Simulation summary

DFT (PBEsol) predicts that the (11-20) surface of CsErS2 in R-3m (4.0 Å film) (remark: doubtful: the run may have ended in a false, metastable or unconverged electronic or spin state) has a theoretical bandgap of 0.5 eV.

DFT (PBEsol) gives CdCuPt₂Sc₄ in C2/m a theoretical bandgap of 0.0 eV.

HSE06 hybrid DFT predicts that Au₆Ba₂Ge₃ (101̄0) in P6̄2m (20.5 Å thick) has a theoretical bandgap of 0.0 eV.

GAM gives AlCu₂Ag (110) in P4mm (10.9 Å thick) a theoretical bandgap of 0.0 eV.

HSE06 hybrid DFT gives strontium tellurate (001) in P2/c (10.6 Å thick) a theoretical bandgap of 4.0 eV.

HSE06 hybrid DFT predicts that a slab model of the (110) surface of ZnRhHf₂ (roughly 9 Å in thickness, outermost Rh sites occupied by Au) has a theoretical bandgap of 0.0 eV.

HISS predicts that the (110) surface of KCuH2 in C2/m (4.2 Å film) has a theoretical bandgap of 3.0 eV.

HISS gives Au3Bi3In2 in Pmmm (remark: doubtful: it relaxed to a cell whose proportions differ from the given one's by over 8%) a theoretical bandgap of 0.0 eV.

HSE06 hybrid DFT predicts that AlGa₂B₂P₅ (010) in Cm (5.3 Å thick) has a theoretical bandgap of 0.7 eV.

MS-B86bl predicts that Al₂CoRh in Fm3̄m has a theoretical bandgap of 0.0 eV.

r2SCAN meta-GGA gives the (001) surface of NaReF6 in Fm-3m (12.6 Å film) (remark: doubtful: the run may have ended in a false, metastable or unconverged electronic or spin state) a theoretical bandgap of 0.0 eV.

HSE06 hybrid DFT predicts that Ga₂CaSiN₄ in I4̄2m has a theoretical bandgap of 3.1 eV.